Calculated properties

Crystal	Symmetry	System	Functional	Remark	Result
freestanding Hf0.5Zr0.5O2 membrane with (110) faces and 6 cation layers, derived from the tetragonal P42/nmc polymorph	-	indexed on a 3.6 × 3.6 × 5.2 Å cell, Hf and Zr in alternate planes, with 1 × (O replaced by NH) on each face per 26 Å² cell	r²SCAN+rVV10	not checked against measurements; it may have no barrier to the lower form; only metastable	surface formation energy (mean of both faces, relative to the crystal and free NH3 and H2O at 0 K) 2.73 J m-2; relative energy ΔE with the bulk m-phase (P21/c) and isolated NH3 and H2O at 0 K as reference states 839.8 meV per cation; reaction energy relative to the bare film per O replaced by NH, with NH3 consumed and H2O released (negative if favorable) 0.880 eV; ΔE above the lowest-energy configuration found for the same film 139 meV per cation
slab model of the orthorhombic Pca21 HfO2 (110) surface (free-standing, 8 cation layers)	-	polar axis c, with 1 HF taken up on each face per 36 Å² cell	r²SCAN on r²SCAN+rVV10 geometries	not checked against measurements	surface formation energy (mean of both faces, relative to the crystal and free HF at 0 K) 0.55 J m-2; E − E_ref (ref.: bulk monoclinic P21/c with isolated HF at 0 K) 217.2 meV per cation; energy of the parent bulk crystal relative to the bulk monoclinic (P21/c) phase 61.7 meV per cation; reaction energy per HF taken up by the bare film (negative if exothermic) -2.906 eV
freestanding ZrO2 membrane with (-101) faces and 8 cation layers, derived from the monoclinic P21/c polymorph	-	with 3 × (O added as a peroxide) on each face per 35 Å² cell	r²SCAN on r²SCAN+rVV10 geometries	not checked against measurements	surface formation energy (mean of both faces, relative to the crystal and free O2 at 0 K) 2.07 J m-2; E − E_ref (ref.: bulk monoclinic P21/c with isolated O2 at 0 K) 570.7 meV per cation; adsorption energy per O atom as peroxide, relative to the bare film and O2 (negative if favorable) 0.443 eV; absolute vacuum-level difference between the two surfaces 0.00 eV
(100)-oriented freestanding β-Ga2O3 (C2/m) film 6 cation layers thick	-	indexed on a 12.2 × 3.0 × 5.8 Å cell, in-plane lattice relaxed, with areas as cut, bare	r²SCAN on r²SCAN+rVV10 geometries	not checked against measurements	surface formation energy (mean of both faces) 0.65 J m-2; energy relative to the bulk β (C2/m) phase 120.3 meV per cation; absolute vacuum-level difference between the two surfaces 0.00 eV
10-cation-layer unsupported (112) slab of anatase TiO2 (space group I41/amd)	-	bare	one-shot HSE06 on r²SCAN+rVV10 orbitals and geometries	not checked against measurements	surface formation energy (mean of both faces) 0.86 J m-2
IrSi	Pnma	(111) surface, outer planes as cut: Ir/Si/Ir/Si2 at depths of 0.0/0.8/1.1/1.2 Å, axes: 5.6 × 3.3 × 6.3 Å	optB88-vdW//rev-vdW-DF2	not checked against measurements	surface formation energy 1.99 J m-2
tetragonal Al3Ta(1 0 3) slab	I4/mmm, tetragonal	outer planes as cut: Ta/Al/Al/Al at depths of 0.0/0.6/1.1/1.7 Å, axes: 3.8 × 3.8 × 8.6 Å	r²SCAN+rVV10//rev-vdW-DF2	not checked against measurements	surface formation energy (at mid-range chemical potentials) 3.30 J m-2
a free-standing (100) film of 6 cation layers cut from body-centred tetragonal (P42/mnm) GaN	-	indexed on a 5.5 × 5.5 × 3.2 Å cell, bare	r²SCAN+rVV10	not checked against measurements	surface formation energy (mean of both faces) 1.49 J m-2; relative energy (bulk P63mc wurtzite taken as zero) 396.1 meV per cation; energy of the crystal that it was cut from relative to the bulk wurtzite (P63mc) phase 125.9 meV per cation; absolute vacuum-level difference between the two surfaces 0.00 eV